First-principles data

α′-Ag3In (Pm-3m, No. 221), Pd-for-Ag substitution, 1 in 24 by r²SCAN -> a-axis length 4.177 Å, mean dopant–neighbour distance over the 12 closest atoms 2.929 Å, relative change in volume per atom -0.574 %
Mg7In2Ga2 (C2/m, No. 12), Pb-for-In substitution, 1 in 6 by r²SCAN -> a-axis length 7.019 Å, b 8.498 Å, c lattice constant 8.460 Å, mean dopant–neighbour distance over the 13 closest atoms 3.287 Å, relative change in volume per atom 0.765 %
FeCo6Ga5 (Cmmm, No. 65) by PBEsol -> a-axis length 4.012 Å, b 12.06 Å, c lattice constant 5.639 Å, crystallographic density Dx 9.223 g/cm³, average nearest-neighbour interatomic distance 2.440 Å, shortest interatomic distance 2.421 Å
VHfTaO6 (P4_2nm, No. 102) by HSE06 -> a-axis length 4.727 Å, c lattice constant 9.308 Å, crystallographic density Dx 8.084 g/cm³, average nearest-neighbour interatomic distance 1.997 Å, shortest interatomic distance 1.977 Å
Mg2HfSnO6 (R3, No. 146), Zr-for-Hf substitution, 1 in 4 by r²SCAN -> a-axis length 5.252 Å, c lattice constant 14.15 Å, mean dopant–neighbour distance over the 6 closest atoms 2.109 Å, relative change in volume per atom 0.180 %
Pd2GeO6, N substituting for O (next to 2 Ge and 1 Pd) in a sheet, 1 in 30 by HSE06 -> a-axis length 2.974 Å, b 15.44 Å, height difference Δz between the highest and lowest atoms 1.980 Å, mean dopant–neighbour distance over the 3 closest atoms 1.961 Å, change in the in-plane area per atom 0.483 %
chalcopyrite silver gallium telluride, Ge-for-Ga substitution, 1 in 8 by r²SCAN -> a-axis length 6.377 Å, c lattice constant 12.19 Å, mean dopant–neighbour distance over the 4 closest atoms 2.748 Å, relative change in volume per atom 0.927 %
TiNb2Ga4 (I4/mmm) by r²SCAN -> a-axis length 6.488 Å, c lattice constant 5.533 Å
AlSiO3 (P-31m) by HSE06 -> a-axis length 4.708 Å, c lattice constant 5.590 Å, crystallographic density Dx 3.190 g/cm³, average nearest-neighbour interatomic distance 1.706 Å, shortest interatomic distance 1.659 Å
L12 TiPt3 (Pm-3m, No. 221) by r²SCAN -> a-axis length 3.924 Å, crystallographic density Dx 17.39 g/cm³, average nearest-neighbour interatomic distance 2.775 Å, mean bond length at the Ti site for 12-fold coordination 2.775 Å [experiment: a = 3.898 Å (L1_2, 298 K)]
RbMgCrF6 (P312, No. 149), K-for-Rb substitution, 25% K by HSE06 -> a-axis length 5.251 Å, c lattice constant 6.052 Å, mean dopant–neighbour distance over the 6 closest atoms 2.771 Å, relative change in volume per atom -1.465 %
Zr3Ti5Si8 (Pm, No. 6), Ag-for-Ti substitution (site 5 of 5), 10% Ag by r²SCAN -> a-axis length 6.742 Å, b 3.700 Å, c lattice constant 10.30 Å, mean dopant–neighbour distance over the 7 closest atoms 2.748 Å, relative change in volume per atom 1.012 %
NbRu2Ni (P4/mmm), Ti substituting for Nb, 1 in 8 by r²SCAN -> a-axis length 3.829 Å, c lattice constant 3.718 Å, mean dopant–neighbour distance over the 12 closest atoms 2.665 Å, relative change in volume per atom -0.492 %
yttrium hexaboride (YB6) (Pm-3m, No. 221), Pb-for-Y substitution, 1 in 8 by r²SCAN -> a-axis length 4.104 Å, mean dopant–neighbour distance over the 24 closest atoms 3.031 Å, relative change in volume per atom 1.131 %
Zr4GaGe7 (C2), Pb substituting for Ga, 1 in 4 by r²SCAN -> a-axis length 5.384 Å, b 5.382 Å, c lattice constant 15.46 Å, mean dopant–neighbour distance over the 8 closest atoms 2.901 Å, relative change in volume per atom 1.333 %
La2Cu4ZnSi3 (C222, No. 21), Pb-for-Si substitution (4-fold site), 1 in 9 by r²SCAN -> a-axis length 5.934 Å, b 5.940 Å, c lattice constant 10.04 Å, mean dopant–neighbour distance over the 4 closest atoms 2.670 Å, relative change in volume per atom 2.645 %
Co8Ni (I4/mmm, No. 139) by PBEsol -> a-axis length 7.346 Å, c lattice constant 3.473 Å
Sr2Zn4GeSi3 (P-4m2, No. 115) by r²SCAN -> a-axis length 4.297 Å, c lattice constant 10.51 Å, crystallographic density Dx 5.080 g/cm³, average nearest-neighbour interatomic distance 2.658 Å, mean bond length at the Ge site for 4-fold coordination 2.577 Å
LaPt3PdB (P-31m, No. 162) by r²SCAN -> a-axis length 5.490 Å, c lattice constant 7.686 Å
LaIr4Se8 (R-3m, No. 166), Cl-for-Se substitution (site 1 of 2), 1 in 16 by r²SCAN -> a-axis length 7.572 Å, c lattice constant 18.70 Å, mean dopant–neighbour distance over the 3 closest atoms 2.572 Å, relative change in volume per atom 0.341 %
La2Ir4CuSi3 (P-4m2, No. 115) by r²SCAN -> a-axis length 4.174 Å, c lattice constant 10.09 Å
In2SnBi2 (C2/m, No. 12) by PBEsol -> a-axis length 9.441 Å, b 5.536 Å, c lattice constant 11.43 Å, angle between the a and c axes of the conventional cell 108.9 degrees
TiTa2Mo6 (P-31m, No. 162), Cr-for-Mo substitution, 1 in 18 by r²SCAN -> a-axis length 7.694 Å, c lattice constant 2.805 Å, mean dopant–neighbour distance over the 8 closest atoms 2.717 Å, relative change in volume per atom -0.853 %
MgSc2Zn (P4/mmm, No. 123) by r²SCAN -> a-axis length 3.393 Å, c lattice constant 7.271 Å
Hg3Zn5S8 (Pm, No. 6) by r²SCAN -> a-axis length 6.894 Å, b 3.916 Å, c lattice constant 12.92 Å
magnesium hexafluorozirconate (MgZrF6) (Fm-3m, No. 225), Ta-for-Zr substitution, 1 in 4 by r²SCAN -> a-axis length 7.963 Å, mean dopant–neighbour distance over the 6 closest atoms 1.985 Å, relative change in volume per atom -0.627 %
titanium trisulfide (TiS3) (P2_1/m, No. 11), Re-for-Ti substitution, 1 in 8 by r2SCAN+D3(BJ) -> a-axis length 4.951 Å, b 3.361 Å, c lattice constant 8.866 Å, mean dopant–neighbour distance over the 8 closest atoms 2.470 Å
InGa3As2Sb2 (C2, No. 5), Al-for-Ga substitution (site 2 of 2), 1 in 12 by r²SCAN -> a-axis length 13.34 Å, b 6.019 Å, c lattice constant 6.023 Å, mean dopant–neighbour distance over the 4 closest atoms 2.576 Å, relative change in volume per atom 0.060 %
RhSn2 (I4/mcm, No. 140), Cr-for-Rh substitution, 1 in 8 by PBEsol -> a-axis length 6.437 Å, c lattice constant 5.624 Å, mean dopant–neighbour distance over the 10 closest atoms 2.792 Å, relative change in volume per atom 0.303 %
La2Ir2O7 (Fd-3m), N substituting for O (next to 4 La), 1 in 28 by r²SCAN -> a-axis length 10.49 Å, mean dopant–neighbour distance over the 4 closest atoms 2.240 Å, relative change in volume per atom 0.118 %
Ti2Mo3 (R-3m, No. 166), vanadium-for-Mo substitution (8-fold site), 1 in 21 by r²SCAN -> a-axis length 4.423 Å, c lattice constant 13.91 Å, mean dopant–neighbour distance over the 8 closest atoms 2.704 Å, relative change in volume per atom -0.130 %
MgYAu2 (P4/mmm, No. 123) by r²SCAN -> a-axis length 3.431 Å, c lattice constant 6.900 Å